monoclinic YSc4N5(100) (space group C2/m), 9.4 Å film by revPBE → conduction band minimum below the vacuum level 2.61 eV
trigonal In3Ga5N8 (space group P3m1), Mn_Ga defect (site 3 of 5), 1 in 15 by PET-OMat-S (machine-learned potential) → energy of substitution 1.52 eV